## WTa₂Pt [P4/mmm], on the lattice of WMo2Pt
r²SCAN results
remark: doubtful
⟨v_F⟩: 4.726 10⁵ m/s

## ZrInSi2 [P4/mmm]
LDA results
remark: doubtful
⟨v_F⟩: 6.050 10⁵ m/s

## WCo₂Ni [P4/mmm]
r²SCAN results
⟨v_F⟩: 2.455 10⁵ m/s

## WRu₂Cu [P4/mmm], on the lattice of WPt2Cu
HSE06 results
remark: doubtful
⟨v_F⟩: 4.349 10⁵ m/s

## SrHfAu₂ [P4/mmm]
optB86b-vdW results
remark: doubtful
⟨v_F⟩: 3.690 10⁵ m/s

## Cu₂In [R3m], on the lattice of Ag2In
BEEF-vdW results
remark: doubtful
⟨v_F⟩: 9.227 10⁵ m/s

## Sr2PtZn [P4/mmm]
HSE06 results
remark: doubtful
⟨v_F⟩: 5.897 10⁵ m/s

## Ti₃Sn [Pm3̄m], +0.5% uniaxial strain along [111]
r²SCAN results
remark: doubtful
⟨v_F⟩: 1.888 10⁵ m/s

## TiMg [P4/nmm]
PBEsol results
remark: doubtful
⟨v_F⟩: 3.045 10⁵ m/s

## Y₂InGa [Amm2]
HSE06 results
remark: doubtful
⟨v_F⟩: 3.284 10⁵ m/s

## Hf2PdGa [Fm-3m]
vdW-DF3-opt2 results
remark: doubtful
⟨v_F⟩: 2.174 10⁵ m/s

## Y₂TeSe [R3m], +1.5% uniaxial strain along [11-20]
r2SCAN+SOC results
remark: doubtful
⟨v_F⟩: 2.807 10⁵ m/s

## CaGe [Cmcm], +3% biaxial strain in the (001) plane, other dimensions held
r²SCAN results
remark: doubtful
⟨v_F⟩: 3.916 10⁵ m/s

## HfZrMo2 [Fm-3m], on the lattice of HfTaMo2
PBEsol results
⟨v_F⟩: 4.691 10⁵ m/s
direction-averaged Drude plasma frequency: 8.831 eV
direction-averaged ρλ: 3.813 10⁻¹⁶ Ω m²

## CaCd2In [Fm-3m]
r2SCAN-L results
remark: doubtful
⟨v_F⟩: 10.36 10⁵ m/s

## ZrZnSb₂ [Amm2], on the lattice of ZrAlSb2
r²SCAN results
remark: doubtful
⟨v_F⟩: 5.288 10⁵ m/s

## SrPb₂Bi [P4/mmm], +0.8% biaxial strain in the (110) plane
vdW-DF-C09 results
⟨v_F⟩: 6.347 10⁵ m/s
strain energy per atom: 1.027 meV/atom
average in-plane stress (σ_xx + σ_yy)/2 (tensile > 0): 0.635 GPa

## AgGaSn₂ [P4/mmm]
HSE06 results
remark: doubtful
⟨v_F⟩: 10.01 10⁵ m/s

## SrLaIr [P3m1]
TPSS results
remark: doubtful
⟨v_F⟩: 3.306 10⁵ m/s

## Ca₂PdIn [P4/mmm]
r²SCAN results
remark: doubtful
⟨v_F⟩: 7.410 10⁵ m/s

## PdAg [Pmmn]
PBEsol results
remark: doubtful
⟨v_F⟩: 3.677 10⁵ m/s

## AgIn [P-1]
PBEsol results
remark: doubtful
⟨v_F⟩: 9.616 10⁵ m/s

## B19 VPt
LAK results
⟨v_F⟩: 3.247 10⁵ m/s

## Hf₂TiRh [P4/mmm], on the lattice of Hf2ZrRh
PBEsol results
remark: doubtful
⟨v_F⟩: 2.506 10⁵ m/s